Simulation summary

(As4S4)(NH3)2 (space group C2)
functional: r2SCAN+D4
computed lowest direct bandgap: 2.67 eV

Mn7O8 (space group Fm-3m), element: Mn
functional: PBEsol+U+V (U and V by linear response)
largest magnetic moment on any atom calculated with PBEsol+U+V: 4.26 μ_B

BeSiP2 (space group P-4m2)
functional: hybrid DFT (HSE06)
computed band gap: 1.67 eV

Co2(OH)3Br (space group R-3m)
functional: DFT (r2SCAN)
ΔEf: -1.04 eV/atom

Zr6NiTe2 (space group P-62m)
functional: DFT (PBE)
D_calc: 7.44 g/cc
signed distance to the hull of all other phases (positive above): -44 meV per atom
cohesive energy (E_coh): 5.79 eV/atom
electronic DOS g(EF): 0.56 per eV per atom

GdB4 (space group P4/mbm)
functional: DFT (PBE)
G: 146.2 GPa
Young's modulus of elasticity: 343 GPa
experimental value: Young's modulus = 380 GPa

Tl3CoCl5 (space group P222_1)
functional: r2SCAN+U+rVV10
D_calc: 5.88 g/cc
signed distance to the hull of all other phases (positive above): 36 meV per atom

TlCdSbTe3 (space group Cc)
functional: r2SCAN+rVV10
ΔEf: -0.30 eV/atom